At the DFT-r2SCAN level, IrPd3B2 (space group Pm) shows a calculated E$_g$ of 0.00 eV.
At the DFT-r2SCAN level, Th$_3$Pt$_4$Al$_4$ (space group Immm, #71) shows a worst-axis ρ$_{0λ}$ of 21.9 ×10⁻¹⁶ Ω m².
At the r2SCAN+rVV10 level, Ca$_2$Sc$_2$Sb$_2$P (space group I4/mmm, #139) shows an average Bader volume of Ca of 16.2 Å^3, an average Bader volume of Sc of 12.0 Å^3, an average Bader volume of Sb of 52.6 Å^3 and an average Bader volume of P of 27.3 Å^3.
According to DFT-HSE06, Fr$_3$CuF$_6$ (space group P$\bar{1}$, #2) has a calculated smallest direct gap of 4.13 eV and a calculated band gap with SOC of 4.00 eV.